Relaxed structures from a DFT study of F on O's site next to Mg on Ti's site in TiO2 (P42/mnm)

They can include metastable forms, forms that only their symmetry keeps from distorting, and reference structures, such as a clean host or a free molecule. Many lattices were held, and may come from another functional. Learned potentials proposed many of the starting structures, and made any amorphous part.

A supercell with the defect (1 F, 1 Mg, 95 O and 47 Ti atoms, net moment 1 μB), relaxed in HSE06:
144
Lattice="0 9.1924 8.8595 9.1924 0 -8.8595 0 9.1924 -8.8595" pbc="T T T"
O 7.747 7.751 -14.77
O 8.302 5.491 -13.28
O 5.489 8.304 -13.281
Ti 6.998 11.425 -13.291
O 8.273 10.115 -13.184
Ti 9.191 4.618 -11.81
O 7.783 7.785 -11.797
Ti 4.61 9.214 -11.805
Ti 9.185 9.182 -11.839
O 5.982 10.607 -11.792
O 7.778 12.404 -11.793
Ti 9.173 13.773 -11.81
Ti 6.89 6.909 -10.384
O 8.295 5.486 -10.332
O 5.483 8.3 -10.333
O 3.685 10.079 -10.327
O 8.296 10.091 -10.312
Ti 6.854 11.496 -10.327
O 5.491 12.896 -10.326
O 8.305 14.7 -10.325
O 7.788 3.192 -8.85
Ti 9.158 4.563 -8.854
O 3.188 7.786 -8.853
Ti 4.544 9.172 -8.857
O 5.998 10.603 -8.85
Ti 9.163 13.792 -8.858
O 5.988 5.992 -8.849
O 7.781 7.785 -8.849
O 1.358 10.577 -8.817
O 7.783 12.39 -8.849
O 7.809 17.028 -8.824
O 8.274 0.917 -7.462
Ti 6.79 2.416 -7.368
O 5.476 3.716 -7.383
O 3.704 5.488 -7.382
O 8.293 5.487 -7.378
Ti 2.414 6.774 -7.365
Ti 6.883 6.888 -7.431
F 0.921 8.267 -7.439
O 5.483 8.295 -7.377
O 3.703 10.088 -7.384
O 8.292 10.091 -7.38
Ti 2.289 11.475 -7.384
Ti 6.881 11.48 -7.391
O 5.488 12.895 -7.383
O 8.298 14.683 -7.385
Ti 6.934 16.118 -7.374
Ti 9.179 9.182 -5.998
O 6.02 1.394 -5.913
O 3.194 3.196 -5.903
O 7.798 3.171 -5.915
O 1.398 6.018 -5.909
O 5.996 5.998 -5.9
O 3.173 7.794 -5.91
O 7.789 7.79 -5.904
Mg 0.02 9.17 -5.882
Ti 4.626 9.199 -5.901
O 1.439 10.635 -5.912
O 5.994 10.6 -5.903
O 3.205 12.398 -5.897
O 7.785 12.391 -5.901
Ti 4.584 13.77 -5.949
O 5.987 15.179 -5.899
Ti 4.597 4.579 -5.812
Ti 6.903 6.895 -4.472
Ti 2.267 11.463 -4.479
Ti 6.884 16.079 -4.486
O 3.704 0.899 -4.432
O 0.894 3.705 -4.432
O 5.483 3.711 -4.417
O 3.713 5.48 -4.416
O 8.296 5.491 -4.431
Ti 2.233 6.972 -4.432
O 5.488 8.299 -4.432
O 3.699 10.08 -4.421
O 8.295 10.09 -4.448
Ti 6.904 11.516 -4.42
O 0.888 12.896 -4.421
O 5.49 12.894 -4.425
O 3.703 14.683 -4.426
Ti 2.338 16.104 -4.41
O 0.93 8.263 -4.318
Ti 4.595 4.602 -2.959
O 7.79 7.792 -2.958
Ti 4.546 9.166 -2.951
O 7.782 12.382 -2.95
Ti 4.588 13.789 -3.01
O 1.41 15.193 -2.951
O 3.192 16.976 -2.955
O 3.189 3.194 -2.934
O 1.414 5.979 -2.93
O 6.003 6.008 -2.933
O 3.213 7.777 -2.933
O 1.41 10.604 -2.939
O 6.003 10.603 -2.947
O 3.202 12.397 -2.934
O 5.989 15.184 -2.937
Ti 2.331 2.363 -1.484
O 0.886 3.692 -1.47
O 3.703 5.491 -1.467
Ti 2.283 6.855 -1.457
Ti 6.888 6.917 -1.525
O 0.898 8.294 -1.452
O 5.501 8.305 -1.467
O 3.704 10.086 -1.471
O 8.301 10.088 -1.514
Ti 2.3 11.511 -1.523
Ti 6.84 11.478 -1.492
O 0.89 12.899 -1.474
O 5.491 12.892 -1.465
O 3.701 14.682 -1.469
Ti 2.278 16.046 -1.475
O 0.904 17.483 -1.518
Ti 0.009 9.211 -0.069
Ti 4.601 13.793 -0.059
O 3.183 3.183 -0.012
Ti 4.644 4.654 -0.013
O 1.409 6 0.009
O 6.003 6.002 -0.01
O 3.195 7.785 0.01
Ti 4.59 9.184 0.005
O 1.406 10.602 0.012
O 6.003 10.598 0.004
O 3.199 12.396 0.01
O 1.407 15.195 0.004
Ti 2.309 11.503 1.441
O 0.896 3.712 1.478
O 3.705 5.489 1.476
Ti 2.297 6.902 1.476
O 0.899 8.294 1.481
O 5.484 8.299 1.477
O 3.707 10.092 1.482
O 0.897 12.902 1.483
Ti 0.04 4.633 2.952
O 1.409 5.995 2.955
O 3.199 7.785 2.957
Ti 4.608 9.198 2.955
O 1.402 10.597 2.955
Ti 0.008 13.769 2.957
O 0.901 8.293 4.408
Ti 2.275 11.459 4.398
Ti 0.03 9.208 5.771
O 1.4 10.593 5.892
Ti 0.003 9.212 8.653
